## monoclinic Zn₂MgK₃As₃O₁₂ (C2, monoclinic)
HSE06 results
mean distance from Mg to its 4 nearest neighbours: 1.948 Å
mean distance from Zn to its 4 nearest neighbours: 1.963 Å

## orthorhombic ZnMgCd₆S₆Se₂ (Fmm2, orthorhombic)
HSE06 results
mean distance from Mg to its 4 nearest neighbours: 2.473 Å

## Mg3Zn3S5Se (P1)
HSE06 results
mean distance from Mg to its 4 nearest neighbours: 2.463 Å

## monoclinic Mg₃Cd₃Se₅Te (Cm, monoclinic)
HSE06 results
mean distance from Mg to its 4 nearest neighbours: 2.628 Å

## monoclinic CdMgCa₄P₂As₂ (Cm, monoclinic)
r²SCAN results
mean distance from Mg to its 4 nearest neighbours: 2.628 Å
mean distance from Cd to its 4 nearest neighbours: 2.682 Å

## triclinic Hg₄CdZn₄MgSe₄Te₆ (P1, triclinic)
r²SCAN results
mean distance from Mg to its 4 nearest neighbours: 2.727 Å

## orthorhombic Zn₆HgMgS₄Se₄ (Fmm2, orthorhombic)
HSE06 results
mean distance from Mg to its 4 nearest neighbours: 2.498 Å

## monoclinic HgCd₂Zn₂MgTe₆ (Cm, monoclinic)
HSE06 results
mean distance from Mg to its 4 nearest neighbours: 2.787 Å
mean distance from Zn to its 4 nearest neighbours: 2.699 Å

## MgCd2Zn5O8 (Pm)
r²SCAN results
mean distance from Mg to its 4 nearest neighbours: 1.953 Å
mean distance from Cd to its 4 nearest neighbours: 2.180 Å

## monoclinic Hg₈CdMgS₈Se₂ (C2, monoclinic)
r²SCAN results
mean distance from Mg to its 4 nearest neighbours: 2.458 Å
mean distance from Cd to its 4 nearest neighbours: 2.556 Å